Simulation summary

Formula & Symmetry & System & Method & E_f [eV per atom] & measured \\
\hline
AgCoBr3 & R3c & - & r2SCAN+rVV10 & -0.49 & - \\
IrSF & Pnma, No. 62 & - & r2SCAN+rVV10 & -0.94 & - \\
SnSiO₄ & I4̄2m, No. 121 & - & r2SCAN+rVV10 & -2.19 & - \\
SrTiO & P4/nmm, No. 129 & - & r²SCAN & -1.91 & - \\
Eu₃Dy₂Si₃ & I4/mcm, No. 140 & - & r²SCAN & -0.65 & - \\
bixbyite yttrium sesquioxide & - & - & r2SCANh & -3.89 & formation enthalpy = -1906 kJ/mol (298 K) \\
PtInSi₂ & P4/nmm, No. 129 & - & r²SCAN & -0.20 & - \\
dimolybdenum trioxide & P4/mbm, No. 127 & nonmagnetic calculation & r²SCAN & -1.77 & - \\